With r²SCAN, we obtain for Al$_4$PtRuY$_2$ (Amm2) a ħω_p of 3.61 eV, a square root of the mean-square Fermi velocity of 4.20 ×10⁵ m/s, a product of resistivity and mean free path of 17.1 ×10⁻¹⁶ Ω m², an ω$_p$,min of 3.13 eV, a largest principal value of ω$_p$ of 4.35 eV and a resistivity–mean free path product along the best axis of 12.2 ×10⁻¹⁶ Ω m². With r²SCAN+rVV10, we obtain for In$_2$SiF$_6$ (Fmmm) an In 5s orbital occupancy per atom of 1.7, a DOS-weighted average of E − E$_{VBM}$ over occupied In 5s states of -1.82 eV, an In 5p orbital occupancy per atom of 0.6, a DOS-weighted average of E − E$_{VBM}$ over occupied In 5p states of -4.08 eV, a Si 3p orbital occupancy per atom of 0.7 and a DOS-weighted average of E − E$_{VBM}$ over occupied Si 3p states of -7.59 eV. With r²SCAN, we obtain for the Mössbauer signal from 193Ir nuclei in Ga$_2$ZnPdIr$_2$Zr$_3$ (Amm2) an iridium isomer shift referenced to metallic iridium of 1.62 mm/s. Calculations on IrAu2Zn5 (I4/mmm) with r²SCAN yield a shortest Ir–Zn bond length of 2.64 Å, a Zn–Zn nearest-neighbor distance of 2.64 Å and a shortest Au–Zn bond length of 2.74 Å. Calculations on BaAu2F8 (I422) with r²SCAN yield a computed direct gap E$_g$,dir with spin-orbit coupling included of 2.80 eV. With r²SCAN, we obtain for Ta$_3$Hf$_3$N (Fd$\bar{3}$m) a shortest Hf–N bond length of 2.33 Å and a Ta–Ta nearest-neighbor distance of 2.72 Å. Calculations on GaCaAs (Pnma) with r²SCAN yield an imaginary part of the dielectric constant due to interband transitions at 3 eV of 17 and an imaginary part of the dielectric constant due to interband transitions at 5 eV of 9.1. Calculations on AlNi$_5$Sc$_2$B$_2$ (P4/mbm) with r²SCAN yield a volume-normalised absorption cross-section of a small spherical particle in water over 400–700 nm of 17 μm²/μm³ and a volume-normalised absorption cross-section of a small spherical particle in water over 700–1350 nm of 7.9 μm²/μm³. Calculations on Fe$_3$Tb$_2$Si$_5$ (P4/mnc) with r²SCAN yield a Tb 5d projected DOS at the Fermi level (states/eV per Tb atom) of 0.22, a Fe 3d projected DOS at the Fermi level (states/eV per Fe atom) of 0.53 and a Si 3p projected DOS at the Fermi level (states/eV per Si atom) of 0.095. Calculations on C$_{16}$H$_{16}$N$_2$O$_5$Zn (P$\bar{1}$) with r²SCAN+rVV10 yield an E_above_hull of 173 meV per atom, an E$_{coh}$ of 4.98 eV atom⁻¹ and a volumetric mass density of 1.66 g/cm³. As measured, LiPO3 (amorphous) has a Young's modulus of 46.3 GPa (293 K), a Poisson's ratio of 0.28 (293 K) and a bulk modulus of 35.1 GPa (293 K). As measured, LiPO3 (monoclinic, P2/c) has a density of 2.461 g/cm³. Calculations on lithium metaphosphate (P2$_1$/c) with r²SCAN yield a shear modulus μ of 18.3 GPa, a Young's modulus (Y) of 46.8 GPa, a Poisson's ratio (μ) of 0.28, a volumetric mass density of 2.40 g/cm³, a K of 33.8 GPa and an A$_U$ of 2.2. With r²SCAN+rVV10, we obtain for BaGeP$_2$ (C2/c) an elastic tensor component C$_{11}$ of 82.1 GPa, an elastic tensor component C$_{12}$ of 37.1 GPa, an elastic tensor component C$_{13}$ of 39.3 GPa, an elastic tensor component C$_{22}$ of 81.5 GPa, an elastic tensor component C$_{23}$ of 39.2 GPa and an elastic tensor component C$_{33}$ of 106 GPa. With r²SCAN+rVV10 shifted to the HSE06 gap, we obtain for Ag$_2$Gd$_2$TeSe$_3$ (Cm) a computed absorption onset energy minus bandgap of 0.53 eV, an optical absorption edge at 10 μm⁻¹ (direct transitions only) of 2.54 eV, a direct contribution to the absorption coefficient at 589 nm of 1.6 per μm and a photovoltaic efficiency limit of a 0.5 μm film from direct optical transitions of 16.1 %. With r²SCAN+U, we obtain for NiTiAsO6 (P-31c) an energy offset ΔE to the next same-spin valence band of 0.21 eV. Calculations on CuAu$_2$Ge (P4/mmm) with r²SCAN yield a ħω_p of 6.86 eV, a square root of the mean-square Fermi velocity of 10.2 ×10⁵ m/s, a product of resistivity and mean free path of 10.9 ×10⁻¹⁶ Ω m², an ω$_p$,min of 6.77 eV, a largest principal value of ω$_p$ of 7.04 eV and a resistivity–mean free path product along the best axis of 9.83 ×10⁻¹⁶ Ω m². Calculations on Ga$_2$Rh$_4$FeMn (P4/mmm) with r²SCAN yield a Mn 3d orbital occupancy per atom of 5.5, a mean energy of the filled manganese 3d states measured from the Fermi level of -2.69 eV, a Fe 3d orbital occupancy per atom of 6.4, a mean energy of the filled iron 3d states measured from the Fermi level of -3.94 eV, a Rh 4d orbital occupancy per atom of 8.4 and a mean energy of the filled rhodium 4d states measured from the Fermi level of -2.86 eV. Calculations on magnesium germanide (P$\bar{6}$2m) with r²SCAN yield an imaginary part of the dielectric constant due to interband transitions at 3 eV of 25 and an imaginary part of the dielectric constant due to interband transitions at 5 eV of 5.5. With r²SCAN, we obtain for In$_3$Th (Pm$\bar{3}$m) an imaginary part of the dielectric constant due to interband transitions at 0.5 eV of 58, an imaginary part of the dielectric constant due to interband transitions at 0.75 eV of 48, an imaginary part of the dielectric constant due to interband transitions at 1 eV of 35, an imaginary part of the dielectric constant due to interband transitions at 1.25 eV of 29, an imaginary part of the dielectric constant due to interband transitions at 1.5 eV of 23 and an imaginary part of the dielectric constant due to interband transitions at 2 eV of 22. With r²SCAN, we obtain for Ti6MoPd (I4/mmm) a wavelength of the dip in R(λ) of 400 nm and a reflectance R(λ$_{dip}$) of 52 %. With r²SCAN, we obtain for ZnMg (Pmma) a volume-normalised absorption cross-section of a small spherical particle in water over 400–700 nm of 6.5 μm²/μm³ and a volume-normalised absorption cross-section of a small spherical particle in water over 700–1350 nm of 1.5 μm²/μm³. Calculations on AlRhSe3 (Pnma) with r²SCAN yield an Al-site V$_{zz}$ of 0.55 ×10²¹ V/m², a quadrupole asymmetry parameter for aluminum of 0.65, an absolute value of eQV_zz/h at the aluminum nucleus of 1.95 MHz, a position of the highest-frequency peak in the aluminum NQR spectrum of 0.547 MHz, a Rh-site V$_{zz}$ of 2.24 ×10²¹ V/m² and a quadrupole asymmetry parameter for rhodium of 0.21. With r²SCAN+U+rVV10, we obtain for K2CrBr4 (P4/mmm) an energy offset ΔE to the next same-spin valence band of 0.00 eV. With r²SCAN+rVV10, we obtain for La$_2$SiAs (Cmcm) a CIE L* of 67, an a* (CIELAB colour) of 1, a CIELAB b* of -1 and a chroma C* of 1. With r²SCAN+U shifted to the HSE06 gap, we obtain for TaCrPtO$_6$ (P4$_2$nm) a static refractive index n(0) of 2.41, an ε$_∞$ of 5.82, a real part of the complex refractive index at 589 nm of 2.52, a long-wavelength Δn of 0.150, a Δn(589 nm) of 0.166 and an optical absorption edge at 1 μm⁻¹ (direct transitions only) of 3.20 eV.